Calculated properties

ZrTi2C3 (I4/mmm); PBEsol+DMFT; largest paramagnetic-state d-shell local moment at long times: 0.000 μB; maximum instantaneous local moment of a d shell: 1.480 μB; quasiparticle mass enhancement: 1.028
chromium mononitride (I4/m, no. 87), (110) facet, 15.9-Å-thick slab; PBEsol+DMFT; largest paramagnetic-state d-shell local moment at long times: 0.894 μB; maximum instantaneous local moment of a d shell: 2.118 μB; quasiparticle mass enhancement: 1.581
Ti₂Pt₆CuAg₃ (Cm, no. 8); PBEsol+DMFT; largest paramagnetic-state d-shell local moment at long times: 0.099 μB; maximum instantaneous local moment of a d shell: 1.558 μB; quasiparticle mass enhancement: 1.060
CoNiZnGe (F4̄3m, no. 216), (110) facet, 6.0-Å-thick slab; PBEsol+DMFT; largest paramagnetic-state d-shell local moment at long times: 0.364 μB; maximum instantaneous local moment of a d shell: 1.440 μB; quasiparticle mass enhancement: 1.545
CaFeB (P4/nmm, no. 129), neutral boron self-interstitial, 24-atom supercell; PBEsol+DMFT; largest paramagnetic-state d-shell local moment at long times: 0.751 μB; maximum instantaneous local moment of a d shell: 1.855 μB
NiRh₂S₄ (I4₁/amd, no. 141); PBEsol+DMFT; largest paramagnetic-state d-shell local moment at long times: 0.208 μB; maximum instantaneous local moment of a d shell: 1.206 μB
CoPtSn₈ (C222, no. 21); PBEsol+DMFT; largest paramagnetic-state d-shell local moment at long times: 0.133 μB; maximum instantaneous local moment of a d shell: 1.374 μB; quasiparticle mass enhancement: 1.100
Co7NiCu4 (P3m1); PBEsol+DMFT; largest paramagnetic-state d-shell local moment at long times: 0.766 μB; maximum instantaneous local moment of a d shell: 1.607 μB